First-principles data

Task: estimate the DFT-r2SCAN result for CsInO4H4 (space group C2, monoclinic) (remark: without LO-TO splitting).
Answer: top optical phonon 3745 cm⁻¹

Task: estimate the r2SCAN+rVV10 result for TlAcTe2 (thallium actinium telluride) (space group P63/mmc, hexagonal).
Answer: volume 40 Å³ per atom